| Formula | Symmetry | Theory | Remark | Result | experimental value |
|---|---|---|---|---|---|
| Mn4(OH)9F7·H2O | P1 | r²SCAN+rVV10 | the magnetic order is undecided | maximum on-site magnetic moment 2.40 μB; Js 0.46 T; energy by which FM order is favored over the best competing order -1 meV per magnetic atom | - |
| CeSc₃In₄B₈O₂₄ | R3̄ | HSE06 hybrid DFT | the magnetic order is undecided | maximum on-site magnetic moment 0.94 μB; Js 0.03 T; energy by which FM order is favored over the best competing order 0.0 meV per magnetic atom | - |
| Zr₂₈Ti₈CoIn₈Pb₈C₂₀Bi₃ | Cm | r2SCAN meta-GGA | the magnetic order is undecided | maximum on-site magnetic moment 1.98 μB; Js 0.01 T; magnitude of the spin polarization at the Fermi level 8 %; energy by which FM order is favored over the best competing order -4 meV per magnetic atom | - |
| paramontroseite VO2 | Pnma | r2SCAN meta-GGA | - | maximum on-site magnetic moment 0.79 μB; Js 0.36 T; energy by which FM order is favored over the best competing order 9.3 meV per magnetic atom | - |
| VCoPt2 | I4/mmm | r2SCAN meta-GGA | the magnetic order is undecided | maximum on-site magnetic moment 1.96 μB; Js 0.00 T; magnitude of the spin polarization at the Fermi level 0.00 %; energy by which FM order is favored over the best competing order 0.0 meV per magnetic atom | - |
| Ti₉O₁₇ | Cm | r2SCAN meta-GGA | the magnetic order is undecided | maximum on-site magnetic moment 0.16 μB; Js 0.00 T; magnitude of the spin polarization at the Fermi level 5 %; energy by which FM order is favored over the best competing order 0.0 meV per magnetic atom | - |
| Pt₄IrCo₄ | C2/m | r2SCAN meta-GGA | - | maximum on-site magnetic moment 2.21 μB; Js 1.00 T; magnitude of the spin polarization at the Fermi level 50 %; energy by which FM order is favored over the best competing order 44 meV per magnetic atom | - |
| LiGdZn₆Ni₈C₃₂N₃₂ | P222 | r2SCAN meta-GGA | the magnetic order is undecided | maximum on-site magnetic moment 6.86 μB; Js 0.06 T; energy by which FM order is favored over the best competing order 0.0 meV per magnetic atom | - |
| Ga₂Co | P4/mmm | r2SCAN meta-GGA | - | maximum on-site magnetic moment 0.07 μB; Js 0.02 T; magnitude of the spin polarization at the Fermi level 4 % | - |
| Hg₂NiS | R3m | r2SCAN meta-GGA | - | maximum on-site magnetic moment 0.87 μB; Js 0.00 T; magnitude of the spin polarization at the Fermi level 0.00 %; energy by which FM order is favored over the best competing order -25 meV per magnetic atom | - |
| AlFe₁₃ | P4/mmm | r2SCAN meta-GGA | - | maximum on-site magnetic moment 2.83 μB; Js 2.37 T; magnitude of the spin polarization at the Fermi level 56 %; energy by which FM order is favored over the best competing order 5 meV per magnetic atom | - |
| Y₂N | R3̄m | r2SCAN meta-GGA | - | maximum on-site magnetic moment 0.13 μB; Js 0.00 T; magnitude of the spin polarization at the Fermi level 0.00 %; energy by which FM order is favored over the best competing order -15 meV per magnetic atom | - |
| Na18AuV5Cl36 | P2/m | HSE06 hybrid DFT | the magnetic order is undecided | maximum on-site magnetic moment 1.75 μB; Js 0.07 T; energy by which FM order is favored over the best competing order 0.0 meV per magnetic atom | - |
| GdNaSi₂N₄ | Pca2₁ | HSE06 hybrid DFT | the magnetic order is undecided | maximum on-site magnetic moment 6.92 μB; Js 0.86 T; energy by which FM order is favored over the best competing order 0.0 meV per magnetic atom | - |
| FeOF | Cmmm | r²SCAN+U | - | maximum on-site magnetic moment 3.96 μB; Js 0.00 T; energy by which FM order is favored over the best competing order -201 meV per magnetic atom | FeOF (tetragonal, P42/mnm): ordered moment 4.8 μB (for Fe, neutron diffraction) |
| Ga₃Ni₁₃Ho₆ | Cmcm | r2SCAN meta-GGA | 4f moments left out; the magnetic order is undecided | maximum on-site magnetic moment 0.33 μB; Js 0.02 T; magnitude of the spin polarization at the Fermi level 3 %; energy by which FM order is favored over the best competing order 0.0 meV per magnetic atom | - |